- monoclinic Mo2TiHfN4 (C2/m, no. 12): GGA-PBEsol (remark: without LO-TO splitting) highest phonon wavenumber at q = 0 (without LO–TO splitting) 613 1/cm